clean Ru(0001) surface, tricarbonyl(trimethylenemethane)ruthenium adsorbed on a full inhibitor layer of benzenethiol (bound by PhSH → C6H5S* + ½ H2; 1.9 per nm²), less one molecule per cell,, 1.57 nm² cell by rev-vdW-DF2//r2SCAN+rVV10 (remark: not checked against measurements) -> E_ads of the molecule (negative = bound) -3.14 eV
clean Pt(111) surface, tricarbonyl(trimethylenemethane)ruthenium adsorbed on a full inhibitor layer of 3-hexyne (bound by hexyne → C6H9* + ½ H2; 3.0 per nm²), less one molecule per cell,, 1.67 nm² cell by rev-vdW-DF2//r2SCAN+rVV10 (remark: not checked against measurements; it binds more strongly between the inhibitors) -> E_ads of the molecule (negative = bound) -0.09 eV
clean Cu(111) surface, H2O adsorbed on a full inhibitor layer of octylphosphonic acid (bound by OctPO3H2 → PC8H18O3* + ½ H2; 5.4 per nm²), 1.48 nm² cell by rev-vdW-DF2//r2SCAN+rVV10 (remark: r2SCAN+rVV10 missed its lab check on layers' densities and losses; includes a rearrangement of the surface) -> E_ads of the molecule (negative = bound) -0.06 eV
a-HfO2 (6.7 OH/nm²), tetrakis(dimethylamido)hafnium adsorbed on a full inhibitor layer of imidazole (bound by imidazole + OH* → C3H3N2* + H2O; 3.3 per nm²), less one molecule per cell,, 1.19 nm² cell by rev-vdW-DF2//r2SCAN+rVV10 (remark: not checked against measurements; a better pose may have been missed; one patch of a glass that a learned potential made) -> E_ads of the molecule (negative = bound) -1.06 eV
Si0.5Ge0.5(100)-(2×1), with one Cl on each dimer atom, GeCl4 adsorbed, 1.22 nm² cell by r2SCAN+rVV10 (remark: not checked against measurements; one random arrangement of the alloy) -> E_ads of the molecule (negative = bound) -0.30 eV
model of the native oxide film on cobalt, wurtzite CoO(0001) with bridging OH at a surface density of 5.7 nm⁻², bis(ethylcyclopentadienyl)ruthenium adsorbed on a full inhibitor layer of 3-hexyne (bound by hexyne + H* → C6H11*; 2.8 per nm²), less one molecule per cell,, 1.40 nm² cell by rev-vdW-DF2//r2SCAN+rVV10 (remark: not checked against measurements; this method nearly closes the oxide's gap) -> E_ads of the molecule (negative = bound) -0.82 eV
a-SiO2 (4.1 OH/nm²), tris(cyclopentadienyl)lanthanum adsorbed on a full inhibitor layer of (dimethylamino)trimethylsilane (bound by SiMe3(NMe2) + H* → SiC3H9* + C2H7N; 2.8 per nm²), 1.45 nm² cell by HSE06-D3(BJ)//r2SCAN+rVV10 (remark: not checked against measurements; one patch of a glass that a learned potential made; the slab has a lower form) -> E_ads of the molecule (negative = bound) -0.94 eV
clean Mo(110) surface, MoCl5 adsorbed on a full inhibitor layer of CF3C2H4SH (bound by CF3C2H4SH → C3H4SF3* + ½ H2; 5.9 per nm²), 1.54 nm² cell by r2SCAN+rVV10 (remark: not checked against measurements) -> E_ads of the molecule (negative = bound) -0.51 eV
bare TiN(100) surface, tricarbonyl(trimethylenemethane)ruthenium adsorbed on a full inhibitor layer of isopropanol (bound by iPrOH → C3H7O* + ½ H2; 5.0 per nm²), less one molecule per cell,, 1.78 nm² cell by r2SCAN+rVV10 (remark: not checked against measurements; its electronic state is in doubt) -> E_ads of the molecule (negative = bound) -0.58 eV
bare W(110), triisobutylaluminium adsorbed on a full inhibitor layer of butanethiol (bound by BuSH → C4H9S* + ½ H2; 6.1 per nm²), less one molecule per cell,, 1.48 nm² cell by r2SCAN+rVV10 (remark: not checked against measurements; the reference layer relaxed to a lower form) -> E_ads of the molecule (negative = bound) -0.72 eV
amorphous Si3N4 with surface densities of 4.3 NH2 and 4.3 NH per nm², bis(cyclopentadienyl)nickel adsorbed, 1.16 nm² cell by ωB97M-V//r2SCAN+rVV10 (remark: not checked against measurements; one patch of a glass that a learned potential made; the slab has a lower form) -> E_ads of the molecule (negative = bound) -0.79 eV
disordered RuO2 layer on Ru(0001), with 3.8 OH per nm² (a model of ruthenium's native oxide), MoCl5 adsorbed on a full inhibitor layer of aniline (bound by aniline + OH* → C6H6N* + H2O; 3.8 per nm²), 1.57 nm² cell by optB88-vdW//r2SCAN+rVV10 (remark: not checked against measurements; its electronic state is in doubt; one patch of a glass that a learned potential made; the adsorbed precursor is ionized, so this holds only at about one per cell) -> E_ads of the molecule (negative = bound) -1.12 eV
bare TaN(100) (cubic, distorted), (cyclopentadienyl)trimethoxohafnium adsorbed, 1.54 nm² cell by optB88-vdW//r2SCAN+rVV10 (remark: not checked against measurements; a structure isn't fully relaxed; its electronic state is in doubt; the ideal slab's distortion is peculiar to this cell) -> E_ads of the molecule (negative = bound) -4.18 eV
amorphous MoO3 with 4.1 OH per nm² (a model of molybdenum's native oxide), carrying the product of Ru(dmbd)(CO)3 → Ru(dmbd)(CO)2* + CO, H2 adsorbed, 1.46 nm² cell by rev-vdW-DF2//r2SCAN+rVV10 (remark: not checked against measurements; one patch of a glass that a learned potential made; the precursor's own reaction is doubtful) -> E_ads of the molecule (negative = bound) 0.15 eV
amorphous Al2O3 with 7.2 OH per nm², carrying the product of O-H* + Ru(acac)2(CO)2 → O-Ru(acac)(CO)2* + Hacac, H2 adsorbed, 2.22 nm² cell by rev-vdW-DF2//r2SCAN+rVV10 (remark: not checked against measurements; one patch of a glass that a learned potential made; the slab has a lower form) -> E_ads of the molecule (negative = bound) -0.65 eV
clean C54-TiSi2(001), H2O adsorbed on a full inhibitor layer of pyridine (bound by pyridine → C5H4N* + H*; 3.8 per nm²), 1.57 nm² cell by rev-vdW-DF2//r2SCAN+rVV10 (remark: r2SCAN+rVV10 missed its lab check on layers' densities and losses; the slab has a lower form) -> E_ads of the molecule (negative = bound) -0.40 eV
hydroxylated (0001) surface of wurtzite ZnO with 5.6 bridging OH groups per nm², tricarbonyl(trimethylenemethane)ruthenium adsorbed, 1.08 nm² cell by ωB97M-V//r2SCAN+rVV10 (remark: not checked against measurements; a lower, reacted state exists; includes a rearrangement of the surface; the polar slab has an unscreened field) -> E_ads of the molecule (negative = bound) -0.68 eV